the aqueous oxidation of the Si-Si bond of Si(OH)3-SiH3 (a cluster model of silicon) by H2O2 with HCl, 3 further explicit waters, etchant at 1 mol/L, its parts already together, multistep oxidation
functional: ωB97M-V/C-PCM//B3LYP-D4
remark: this method missed its lab check
ΔGRC relative to isolated reactants (T = 25 °C): 4.9 kJ mol⁻¹
ΔG‡(TS1) vs. separated reactants (Si–O formation, 25 °C): 53.5 kJ mol⁻¹
Gibbs free energy at 25 °C of adduct intermediate Int1 referenced to the infinitely separated reactants: 47.4 kJ mol⁻¹
relative free energy of the second transition structure (H transfer) at 25 °C, with the sum of the isolated reactants set to zero: 49.8 kJ mol⁻¹
ΔG(separated reactants → adduct Int2) at 25 °C: 47.5 kJ mol⁻¹
Gibbs energy of the third transition state relative to the separated reactants (Si-O forms, Si-Si breaks, O-O breaks and H transfer, 25 °C): 82.8 kJ/mol